Calculated properties

Co3 Si2 (P-3m1), (0001) facet, 9.3 Å thick layer
functional: GGA-PBEsol
average DOS within approximately ±0.2 eV of the Fermi level: 0.787 states/eV per atom

Al3 Fe2 Ir1 (P4/mmm), (110) facet, 6.2 Å thick layer
functional: mBEEF
work function φ: 4.91 eV

Ga1 Ti1 Zn1 Zr1 (I-4m2), (100) facet, 6.2 Å thick layer
functional: DFT-LDA
remark: doubtful: it includes the strain energy of another functional's geometry
specific surface energy: 2.09 J m-2

ordered Sn1.5Ge0.5SiN4 (R3m), nitrogen-site phosphorus (PN) (next to 2 Si and 2 Sn), sublattice concentration 1/16
functional: PET-OMAD-S (machine-learned potential)
substitution energy E_sub: 2.55 eV

Bi1 Te3 Y4 (Cmmm)
functional: HSE
formation energy: -1.44 eV per atom

Ag1 La2 Mg4 Pt1 (Amm2), (010) facet, 8.8 Å thick layer
functional: r²SCAN
average nearest-neighbor distance: 2.790 Å
slab thickness d between the centres of the outermost atoms: 6.718 Å
shortest interatomic distance: 2.669 Å

Al9 Ca1 Ir2 (P6/mmm)
functional: HISS
average DOS within approximately ±0.4 eV of the Fermi level: 0.129 states/eV per atom

Co6 Fe1 P4 (P-6m2), neutral cobalt vacancy (VCo) (4-fold site), 33-atom supercell
functional: r²SCAN
remark: not the ground state; doubtful
average DOS within approximately ±0.4 eV of the Fermi level: 0.553 states/eV per atom
spin polarization around the Fermi energy: -24.63 %
total magnetic moment per cell: 8.512 μB
maximum atom-resolved spin moment: 3.097 μB

Cd3ZnS2Se2 (Cmm2), Sb substituting for Se, 1 in 8
functional: r2SCAN+D4
total magnetic moment per cell: 1 μB
maximum atom-resolved spin moment: 0.261 μB

YI3 (R-3), sheet, 2 layers
functional: HSE12s
ionization potential: 7.32 eV

Mo1 S1 Te1 (Imm2)
functional: r2SCAN+rVV10
cell length a: 3.352 Å
lattice constant b: 27.82 Å
cell parameter along the c axis: 5.760 Å
crystallographic density Dx: 6.322 g cm⁻³
average nearest-neighbor distance: 2.506 Å
average interlayer distance d: 6.955 Å

Ni5AlAs (P4/mmm)
functional: PBEsol+DMFT
largest long-lived d-shell local moment in the paramagnetic state: 0.044 μB
largest instantaneous d-electron local moment: 0.990 μB

Ir2 O12 Y5 (C2/m)
functional: SevenNet-0 (machine-learned potential)
formation energy: -2.64 eV per atom

cubic ZnTe, (110) facet, 4.3 Å thick layer
functional: optB86b-vdW
remark: doubtful: it includes the strain energy of another functional's geometry
specific surface energy: 0.36 J m-2
lab value: surface energy = 0.56 J/m² ((110) face, fracture energy, fracture experiments)

Ge2 Pd7 Sc1, slab cut parallel to the (100) plane, film thickness ~8 Å, plane indexed on the ordered lattice, Pt replacing the outermost Pd atoms
functional: HSE
average DOS within approximately ±0.2 eV of the Fermi level: 0.263 states/eV per atom

CoAsO4 (Imma), (110) surface, 6.0 Å film
functional: HSE12
calculated min. direct gap: 4.261 eV

MgScCu2Ga2 (P-3m1), (11-20) surface, 10.6 Å film
functional: vdW-DF3-opt1
remark: doubtful: it includes the strain energy of another functional's geometry
specific surface energy: 1.53 J m-2

As4 Cu3 Mn1 Sr2 (P-4m2)
functional: PBEsol+DMFT
remark: not the ground state
largest long-lived d-shell local moment in the paramagnetic state: 3.781 μB
largest instantaneous d-electron local moment: 3.872 μB

Cd4 Pb1 Te5 (Imm2), (100) facet, 9.2 Å thick layer
functional: HSE12
calculated min. direct gap: 2.154 eV

Hf2 N4 Nb1 Ti1 (R3m), (11-20) facet, 7.8 Å thick layer
functional: GGA-PBEsol
average DOS within approximately ±0.2 eV of the Fermi level: 0.494 states/eV per atom

Ge1 Pt1 U1 (Imm2), (100) facet, 8.7 Å thick layer
functional: GGA-PBEsol
average DOS within approximately ±0.2 eV of the Fermi level: 2.132 states/eV per atom
spin polarization around the Fermi energy: 70.51 %
maximum atom-resolved spin moment: 2.113 μB

Cu7 Ga1 Si2 (I4/mmm), gallium-site lithium (LiGa), sublattice concentration 1/5
functional: HSE
substitution energy E_sub: 0.10 eV

Al3 Au1 Y4 (P4/mmm), (110) facet, 7.6 Å thick layer
functional: r²SCAN
specific surface energy: 1.16 J m-2

Pd4 Te1 (P-421c), (110) facet, 7.6 Å thick layer
functional: r2SCAN+SOC
calculated band gap: 0.00 eV